{"formula": "Na3Li2Hg3", "sg": "P63/mcm", "xc": "r²SCAN+rVV10", "enthalpy of formation [eV per atom]": -0.23}
{"formula": "Mg2Ni2Ga3Al", "sg": "Cm", "xc": "DFT-r2SCAN", "enthalpy of formation [eV per atom]": -0.35}
{"formula": "RhBe3Zn2", "sg": "R3m", "case": "no spin", "xc": "DFT-r2SCAN", "enthalpy of formation [eV per atom]": -0.27}
{"formula": "LiRuAl2", "sg": "Fm-3m", "xc": "DFT-r2SCAN", "enthalpy of formation [eV per atom]": -0.51}
{"formula": "LiAuO2", "sg": "C2/m", "xc": "DFT-r2SCAN", "enthalpy of formation [eV per atom]": -0.90}
{"formula": "zircon thorium germanate", "xc": "DFT-r2SCAN", "enthalpy of formation [eV per atom]": -3.02}
{"formula": "BaSrLaGaO5", "sg": "Ima2", "case": "no spin", "xc": "DFT-r2SCAN", "enthalpy of formation [eV per atom]": -2.93}
{"formula": "CsCl-type RhZn", "xc": "DFT-r2SCAN", "enthalpy of formation [eV per atom]": -0.44}
{"formula": "LiPdH", "sg": "P4/mmm", "xc": "DFT-r2SCAN", "enthalpy of formation [eV per atom]": -0.42}
{"formula": "PdIBr", "sg": "P21/c", "xc": "rev-vdW-DF2", "enthalpy of formation [eV per atom]": -0.27}
{"formula": "CaLa3Ni2N2", "sg": "Amm2", "xc": "DFT-r2SCAN", "enthalpy of formation [eV per atom]": -0.82}
{"formula": "NaCa4Be5Si5", "sg": "P-6m2", "xc": "DFT-PBEsol", "enthalpy of formation [eV per atom]": -0.24}